{"compound": "S replacing Mo at the (103)[010] STGB in C11b MoSi2", "system": "one solute atom per 0.99 nm²", "method": "RPBE", "remark": "not checked against measurements", "segregation energy from a substitutional site in bulk MoSi2 (negative if bound) (most stable site) [eV]": -1.09}